DFT results

1. Si replacing Ru at the Σ7 (321) symmetric tilt boundary about [1̄11] in CsCl-type RuAl, solute swapped for a Ru atom 1.4 Å from the plane of the boundary, one per 1.00 nm² of boundary area: r2SCAN meta-GGA (remark: not checked against measurements) E_seg relative to a substitutional site in bulk RuAl (negative if bound) -0.92 eV
2. substitutional W on Ru sites at the RuAl(110)/3C-SiC(111) interface (Si-terminated SiC), substituting for Ru 3.2 Å from the interface plane, one solute atom per 1.64 nm², matched at 13:20 surface cells, rotated by 16.1°, SiC strained by 0.8% and -1.3%: r2SCAN meta-GGA (remark: not checked against measurements; an idealized interface, with no sites tried inside the SiC; the host has moments that may be an artifact) E_seg relative to a substitutional site in bulk RuAl (negative if bound) 0.00 eV
3. W substituting for Ru at the coincidence interface of RuAl(110) with N-terminated TiN(111), most open Ru site substituted (one solute per 1.64 nm²), 13:21 commensurate cells, misorientation 11.3°, TiN strains 1.7% and -1.2%: r2SCAN meta-GGA (remark: not checked against measurements; an idealized interface, with no sites tried inside the TiN) E_seg relative to a substitutional site in bulk RuAl (negative if bound) -0.48 eV
4. Ni substituting for Al at the metastable form of the coincidence interface of RuAl(110) with O-terminated α-quartz SiO₂(0001), substituting on the most compressed Al site, one solute atom per 1.26 nm², matched at 10:6 surface cells, rotated by 0°, SiO₂ strained by 1.1% and -1%: r2SCAN meta-GGA (remark: not checked against measurements; an idealized interface, with no sites tried inside the SiO2; the partner has distorted; the clean interface may be only metastable; the host has moments that may be an artifact; the interface was relaxed in a higher electronic state) E_seg relative to a substitutional site in bulk RuAl (negative if bound) 0.03 eV